DFT results

Formula & Case & Functional & Remark & log10 k$_f$(200 °C) in s⁻¹ & log10 k$_f$(300 °C) in s⁻¹ & log10 k$_f$(400 °C) in s⁻¹ & log10 of the reverse rate constant in s⁻¹ at 300 °C, per site at unit coverages \\
\hline
CH$_3$CH$_2$OH* → CH$_3$CH$_2$O* + H* on Ir(111) precovered with 11.6 F/nm² & surface cell area 1.03 nm² & harmonic transition-state theory on optB88-vdW//rev-vdW-DF2 & the same calculation in rev-vdW-DF2 missed its lab check on clean surfaces' barriers & -2.1 & 0.6 & 2.5 & 5.7 \\